Computed values

According to hybrid DFT (HSE06), Pd on the Si site in cubic CaSiO₃ perovskite (Pm3̄m, no. 221) (Pd doping level: 25%) has a computed widest gap near the Fermi level of 3.705 eV and a computed gap between filled and empty levels of 2.765 eV.